Computed values

| crystal | theory | remark | Al vacancy formation energy [eV] | formation energy of the Al self-interstitial atom (SIA) [eV] |
|---|---|---|---|---|
| Al self-diffusion along the Σ19 (331)[1-10] symmetric tilt grain boundary in fcc Al | r²SCAN | this method missed its lab check | 0.56 | 0.50 |